Simulation summary

Task: estimate the PBEsol on HSE06 geometries result for Sn on Si's site next to interstitial Cr in diamond cubic Si [Fd-3m] (charge +1, spin 5/2, about C2v symmetry, nucleus: Cr with 9 Si at 2.48 to 2.78 Å and 1 Sn at 2.84 Å, part of the defect and with the most spin) (remark: transition-metal guests' couplings missed their lab check; the orbital term is left out, and may be large).
Answer: isotropic ⁵³Cr hyperfine coupling a 13.4 MHz and axial ⁵³Cr hyperfine coupling b (A∥ = a + 2b) 0.12 MHz

Q: What does PBEsol on HSE06 geometries give for Cr on Sn's site in rutile SnO2 [P42/mnm] (charge +1, spin 1/2, about D2h symmetry, nucleus: Cr with 6 O at 1.89 to 1.90 Å, part of the defect and with the most spin) (remark: transition-metal guests' couplings missed their lab check; the ground state is unsure; the orbital term is left out, and may be large)?
A: The isotropic ⁵³Cr hyperfine coupling a is 27.2 MHz and the axial ⁵³Cr hyperfine coupling b (A∥ = a + 2b) is 24.0 MHz.